Computed values

AlB2-type zirconium diboride, point defect Ta_Zr, 1 in 8; DFT-PBEsol; electronic DOS in a window of about ±0.4 eV centered on the Fermi energy 0.143 states/eV per atom